N12 run on monoclinic SnTeS4 [P2/m, no. 10], shear strain of +3% between the [100] and [010] directions finished: electron effective mass m* = 0.51 m₀
r2SCAN+D3(BJ) run on triclinic C12H10Cl2HgN2O4 [P-1, no. 2], P = 0.5 GPa finished: electron effective mass m* = 4.84 m₀
LDA run on monoclinic cesium tetrafluoroantimonate(III) [C2, no. 5] (remark: doubtful: it relaxed to a cell whose proportions differ from the given one's by over 8%) finished: electron effective mass m* = 1.74 m₀
r2SCAN run on Ba2Ga2O5 [Ima2], on the lattice of Ba2In2O5 finished: electron effective mass m* = 0.21 m₀
HSE06+D3 run on Kr [P63/mmc] finished: electron effective mass m* = 0.52 m₀; vs expt.: Kr (solid, Fm-3m): electron mass 0.5 m_e (from Wannier series of methyl iodide impurity, impurity absorption spectra)
r2SCAN+rVV10 run on orthorhombic WMo3S6Se2 [Imm2, no. 44], P = 1 GPa finished: electron effective mass m* = 0.62 m₀
PBEsol+D3 run on tetragonal Rb2SBr4 [I4/mmm, no. 139], shear strain of +1.5% between the [100] and [001] directions (remark: doubtful) finished: electron effective mass m* = 0.60 m₀
LDA run on tetragonal magnesium hafnate [P4mm, no. 99] finished: electron effective mass m* = 0.40 m₀